Computed values

regular Si-Si bond + N near the SiO2/Si(001) interface (model 3), 1.6 Å into the Si from interface 1 / TASK (remark: one site in one model; shallow levels aren't counted; the defect moves or rebonds away from this site; its rebonding leaves an atom further out short of a bond) / stable charge state at the Si VBM 1 e / stable charge state with the Fermi level at the conduction band minimum of Si -1 e